Holes in the valence band of monoclinic CaZr4O9 [C2/m] was studied in HSE06 + SOC, where its S at carrier concentration 1e+18 cm⁻³ and T = 300 K equals 580 uV/K, its S at carrier concentration 1e+19 cm⁻³ and T = 300 K equals 382 uV/K, its S at carrier concentration 1e+20 cm⁻³ and T = 300 K equals 192 uV/K and its S at carrier concentration 1e+21 cm⁻³ and T = 300 K equals 92 uV/K.

Electron carriers in tetragonal Ga2SiS [I-42d] was studied in r2SCAN + SOC, where its S at carrier concentration 1e+18 cm⁻³ and T = 300 K equals -515 uV/K, its S at carrier concentration 1e+19 cm⁻³ and T = 300 K equals -324 uV/K, its S at carrier concentration 1e+20 cm⁻³ and T = 300 K equals -161 uV/K and its S at carrier concentration 1e+21 cm⁻³ and T = 300 K equals -53 uV/K.

Electrons in In2Ti2O7 [C2/m] was studied in HSE06 + SOC, where its S at carrier concentration 1e+18 cm⁻³ and T = 300 K equals -499 uV/K, its S at carrier concentration 1e+19 cm⁻³ and T = 300 K equals -306 uV/K, its S at carrier concentration 1e+20 cm⁻³ and T = 300 K equals -150 uV/K and its S at carrier concentration 1e+21 cm⁻³ and T = 300 K equals -85 uV/K.

Within r2SCAN + SOC, holes in KH4C2PO6 [P21] (remark: The holes are so heavy that they may hop rather than move in bands, which the calculation assumes) is found to have a S at carrier concentration 1e+18 cm⁻³ and T = 300 K of 758 uV/K, a S at carrier concentration 1e+19 cm⁻³ and T = 300 K of 560 uV/K, a S at carrier concentration 1e+20 cm⁻³ and T = 300 K of 362 uV/K and a S at carrier concentration 1e+21 cm⁻³ and T = 300 K of 165 uV/K.

Holes in Cu2In2Te3S [C2] was studied in HSE06 + SOC, where its S at carrier concentration 1e+18 cm⁻³ and T = 300 K equals 397 uV/K, its S at carrier concentration 1e+19 cm⁻³ and T = 300 K equals 220 uV/K, its S at carrier concentration 1e+20 cm⁻³ and T = 300 K equals 106 uV/K and its S at carrier concentration 1e+21 cm⁻³ and T = 300 K equals 39 uV/K.

Within r2SCAN + SOC, electron carriers in trigonal MgZnSe2 [P3m1] is found to have a S at carrier concentration 1e+18 cm⁻³ and T = 300 K of -265 uV/K, a S at carrier concentration 1e+19 cm⁻³ and T = 300 K of -101 uV/K and a S at carrier concentration 1e+20 cm⁻³ and T = 300 K of -26 uV/K.

Holes in the valence band of triclinic strontium hydrogen selenite [P-1] was studied in HSE06 + SOC, where its S at carrier concentration 1e+18 cm⁻³ and T = 300 K equals 627 uV/K, its S at carrier concentration 1e+19 cm⁻³ and T = 300 K equals 430 uV/K, its S at carrier concentration 1e+20 cm⁻³ and T = 300 K equals 237 uV/K and its S at carrier concentration 1e+21 cm⁻³ and T = 300 K equals 81 uV/K.

Electrons in Fe2TiSi [Fm-3m] was studied in r2SCAN + SOC (remark: The undoped crystal's own electrons and holes change the coefficient by 10 μV/K or more up to 10¹⁸ per cm³ at 600 K and up to 10²⁰ at 900 K, and the second set's often at heavier doping and lower temperature too. Those values, of which some even have their sign reversed, hang on the gap, and on giving electrons and holes the same relaxation time), where its S at carrier concentration 1e+18 cm⁻³ and T = 300 K equals -766 uV/K, its S at carrier concentration 1e+19 cm⁻³ and T = 300 K equals -568 uV/K, its S at carrier concentration 1e+20 cm⁻³ and T = 300 K equals -371 uV/K and its S at carrier concentration 1e+21 cm⁻³ and T = 300 K equals -181 uV/K.